[r²SCAN + spin-orbit coupling] CrMn2Pt (space group I4/mmm): magnetocrystalline anisotropy K = 8.20 MJ/m³, anisotropy energy E_ani = 1.0 meV per magnetic atom, anisotropy field = 23 T, dimensionless magnetic hardness (κ) = 3.60, upper limit of the energy product = 159 kJ/m³, magnetic polarization J (spin only) = 0.89 T
[r2SCAN] triclinic SrGa (space group No. 2): Fermi-level DOS projected onto Sr 4d orbitals (per eV per Sr atom) = 0.49, Fermi-level DOS projected onto Ga 4s orbitals (per eV per Ga atom) = 0.017, Fermi-level DOS projected onto Ga 4p orbitals (per eV per Ga atom) = 0.53
[r2SCAN] orthorhombic Ca2BiO4 (space group No. 55): elastic modulus c11 = 226 GPa, elastic modulus c12 = 68.0 GPa, elastic modulus c13 = 68.8 GPa, elastic modulus c22 = 144 GPa, elastic modulus c23 = 83.2 GPa, elastic modulus c33 = 214 GPa
[r²SCAN+U] monoclinic CaFeSiO4·H2O (space group No. 9): NN H–O separation = 0.99 Å, NN Si–O separation = 1.62 Å, NN Fe–O separation = 2.00 Å, NN Ca–O separation = 2.33 Å
[r²SCAN+rVV10 shifted to the HSE06 gap] monoclinic CaSn3S4 (space group No. 6): refractive index at 589 nm for light polarized at 27° to a = 4.20, refractive index at 589 nm at 33° to the c axis = 4.40, b-axis refractive index at 589 nm = 4.56
[r2SCAN] monoclinic K2BiHgO4 (space group No. 5): splitting between the top valence band and the next same-spin band = 0.35 eV
[r²SCAN+rVV10 shifted to the HSE06 gap] orthorhombic NaAgC5O5·2H2O (space group No. 57): computed absorption onset relative to the band gap = 0.24 eV, direct optical absorption onset E_onset at 10 μm⁻¹ = 2.86 eV, direct-transition absorption coefficient α(589 nm) = 0.00 per μm, ideal solar cell efficiency η (thickness L = 0.5 μm, direct absorption) = 8.4 %
[r2SCAN] cubic Ni2ZnGa (space group No. 225): L* = 75, CIELAB a* = -3, yellowness (b*) = 19, CIELAB chroma C* = 19
[r2SCAN] tetragonal LaAg4Al2 (space group No. 139): ε″ (interband, 0.5 eV) = 60, ε″ (interband, 0.75 eV) = 32, ε″ (interband, 1 eV) = 27, ε″ (interband, 1.25 eV) = 24, ε″ (interband, 1.5 eV) = 22, ε″ (interband, 2 eV) = 22
[r2SCAN] tetragonal K2SeCl2F4 (space group No. 139): effective mass of holes in the a–b plane = 3.2 m0, effective hole mass along the crystallographic c axis = 1.8 m0
[r2SCAN] orthorhombic MgZrCdTl (space group No. 47): volume-normalized absorption cross section of a small nanosphere in water (400–700 nm) = 13 μm²/μm³, volume-normalized absorption cross section of a small nanosphere in water (700–1350 nm) = 5.6 μm²/μm³
[r2SCAN] rhombohedral In3(BF4)2 (space group No. 166): L* = 52, CIELAB a* = -2, yellowness (b*) = -11, CIELAB chroma C* = 11